| compound | symmetry | case | functional | result | measured |
|---|---|---|---|---|---|
| ordered In₀.₅Al₀.₅N | No. 160 | biaxially strained by +3% in the (10-10) plane | B3PW91 | computed lowest direct band-gap energy E_dir 1.887 eV | In0.5Al0.5N (alloy, wurtzite, P63mc): optical gap 2.56 eV (film, sputtered on sapphire, degenerate n-type 10^20-10^21 cm-3, Burstein-Moss shifted) |
| Ca₂C₃ | No. 12 | - | HSE | computed lowest direct band-gap energy E_dir 2.012 eV; directionally averaged hole effective mass (harmonic mean) 0.869 m_0 | - |